Simulation summary

the reaction SiH3N(CH3)2* → N(CH3)2* + SiH3* on Si-terminated tetragonal MoSi2(112) precovered with 12.1 O per nm², 1.24 nm² cell
functional: rev-vdW-DF2
remark: this method missed its lab check on clean surfaces' barriers; the layer has a lower arrangement that the search missed; the surface itself rearranges; may include a further rebuilding of the surface
TS energy shift, covered minus clean surface, gas-referenced: 0.70 eV